First-principles data

| formula | space group | system | method | remark | result |
|---|---|---|---|---|---|
| 3R-moly disulfide | R3m, #160 | substitutional Sb impurity at the Mo site | r²SCAN+rVV10 | - | Bader charge on Sb for defect charge state q = 0 1.52 e; Bader charge on Sb for defect charge state q = -1 1.53 e |
| amorphous InGaZnO4 | - | O atom (bonded to 2 Ga and 1 Zn; to 2 Ga and 2 Zn without the defect; 3.68 Å from the defect) at an O vacancy (charge 0; the missing O was bonded to 2 In, 1 Ga and 1 Zn; nearest metals In at 2.1 Å, Zn at 2.2 Å, In at 2.3 Å, Ga at 2.4 Å and Zn at 3.3 Å) | r²SCAN | not checked against measurements; a learned potential made the glass; with the core hole its sign may differ | ΔEB(O 1s, initial state) with respect to the pristine-film O average -0.30 eV; change in the atom's initial-state O 1s binding energy on introducing the defect -0.24 eV |
| amorphous In-Ga-Zn oxide (In:Ga:Zn = 2:2:1) | - | Zn atom (bonded to 4 O; 3.10 Å from the defect) at interstitial H (charge +1; as a hydroxyl; nearest metals In at 2.3 Å, In at 2.6 Å, In at 2.7 Å, In at 2.7 Å and Ga at 3.0 Å) | r²SCAN | not checked against measurements; a learned potential made the glass; includes a lasting rearrangement of the glass; without the cell's charged background, about 0.2 eV higher per unit of positive charge; with the core hole its sign may differ | ΔEB(Zn 1s, initial state) with respect to the pristine-film Zn average -0.02 eV; change in the atom's initial-state Zn 1s binding energy on introducing the defect -0.01 eV |
| bare rutile TiO2(110) | - | ordered monolayer of the thiol C18H38S (R-SH → RS* + H*, R = octadecyl, H* on a surface anion) | rev-vdW-DF2 | this kind of calculation missed its lab check; sensitive to the slab's thickness; at one density or more, not every molecule is bonded to the surface; at one density or more, protons moved, so the layer isn't quite the equation's product | SAM packing density with the lowest energy per adsorbate (2.61 vs 3.49 vs 5.23) 2.61 molecules/nm² |
| single interstitial Ir atom in a-TiB2 | - | optimized from starting points in the largest free-volume pockets, avg. over sites | RPBE on r²SCAN geometries | not checked against measurements; a learned potential made the glass; the glass settled further at some sites | formation energy in the Ir-rich limit (bulk Ir reference) -1.01 eV |
| F_O defect in a-In-Ga-Zn-O with a cation ratio of In:Ga:Zn = 2:3:1 | - | O site, pre-defect bonds 1.86/1.87 Å to Ga and 2.30 Å to In, EF = EC, vs. ½F2 and ½O2 | DD-PBE0 | a learned potential made the glass; not checked against measurements; one site in one model | defect formation energy E^f[X^q] for q = +1 -0.21 eV; defect formation energy E^f[X^q] for q = -1 0.12 eV |
| wurtzite cadmium monosulfide | - | substitutional Zn impurity at the Cd site | r²SCAN+rVV10 with HSE06 band edges | - | single stable charge state of the dopant 0.00 e |
| 4H-carborundum | - | substitutional Ni impurity at the Si site, 4H polytype, charge -1, spin 3/2, on the hexagonal site of Si, about C3v symmetry, nucleus: C with 3 Si at 1.84 to 1.85 Å and 1 Ni at 1.99 Å, 1.99 Å from the atom with the most spin | r²SCAN on HSE06 geometries | in a test radical the isotropic part was over 25% off the all-electron value | ¹³C isotropic hyperfine parameter a_iso 20.1 MHz; anisotropic ¹³C HFC A_aniso (A∥ = A_iso + 2A_aniso) 5.82 MHz |
| amorphous SiO2 with 4.1×10¹⁴ OH/cm² | - | reaction Al(iBu)3 → AlC8H18* + C4H9* (Al(iBu)3 = triisobutylaluminium), A = 1.45 nm², P = 10 Pa | transition-state theory on ωB97M-V//r²SCAN+rVV10 | r2SCAN+rVV10 missed its lab check on sticking probabilities; one patch of a glass that a learned potential made; the product can fall back, so it assumes a further step that takes 1 s; the slab has a lower form; with estimated vibrations | log10 of the net rate per site in s⁻¹ at 150 °C, for this reaction in the absence of competing ones -2.7; log10 of the net rate per site in s⁻¹ at 250 °C, for this reaction in the absence of competing ones -1.5; log10 of the net rate per site in s⁻¹ at 350 °C, for this reaction in the absence of competing ones -1.9; log10 of the net rate per site in s⁻¹ at 450 °C, for this reaction in the absence of competing ones -2.6 |
| In-Ga-Zn oxide (amorphous, 1:3:2 metal atomic ratio) | - | O atom (bonded to 1 In, 1 Ga and 1 Zn; 2.94 Å from the defect) at an O vacancy holding one H (charge -1; as H on metal; the missing O was bonded to 2 In, 1 Ga and 1 Zn; nearest metals Ga at 1.8 Å, In at 1.9 Å, Zn at 2.6 Å, In at 3.0 Å and Ga at 3.6 Å) | r²SCAN | such values missed their lab check; a learned potential made the glass; it may ionize in a larger cell; metals trap two of the electrons, and in HSE06 such forms are almost never as stable as charge +1 | ¹⁷O C_Q 5.00 MHz; electric-field-gradient (EFG) asymmetry η 0.70 |
| gas-phase dissociative electron attachment e⁻ + Te(iPr) → Te⁻ + iPr | - | - | CCSD(T)//ωB97X-D3(BJ) | not checked against measurements; a structure keeps a stray imaginary mode | 0 K thermochemical threshold energy 0.18 eV |
| a bilayer of GaSe-type In2SSe (S-In-In-Se from the bottom) on InSe in AbbA CaaC stacking | - | sites lettered from the bottom, anions in capitals, strained to a common lattice | optB86b-vdW | not checked against measurements; sensitive to the choice of valence shells | total energy relative to the AbbA BccB-stacked bilayer 1.92 meV per unit cell; vertical separation between the closest atomic planes of neighboring layers 2.969 Å |
| Hf_Co in CoSi2(111) (Si-terminated, site depth 0.7 Å) | - | - | r²SCAN+rVV10 on rescaled rev-vdW-DF2 geometries | the same calculation in rev-vdW-DF2 missed its lab check on pure metals; the thin clean slab is slightly more stable with its upper planes slid | E_sub (Hf from Hf(s), Co to FM Co(s)) 0.97 eV |
| gaseous SiF3(NH2) | - | name: aminotrifluorosilane | PBE0-D3(BJ)//ωB97X-D3(BJ) | not checked against measurements | vertical IE 11.34 eV; adiabatic ionization potential 10.56 eV |
| dissociation of adsorbed Cp into cyclo[CCHCHCHCH]* and H* on the Al/Co-terminated CoAl(110) surface | - | - | r²SCAN+rVV10//rev-vdW-DF2 | the same calculation in rev-vdW-DF2 missed its lab check; the slab's lower magnetic state isn't used | activation barrier relative to the adsorbed reactant 0.87 eV |
| gas-phase dissociative ionization e⁻ + AlCl3(NHMe2) → AlCl2(NHMe2)⁺ + Cl + 2 e⁻ | - | - | B2GP-PLYP-D3(BJ)//ωB97X-D3(BJ) | not checked against measurements | 0 K thermochemical threshold energy 11.18 eV |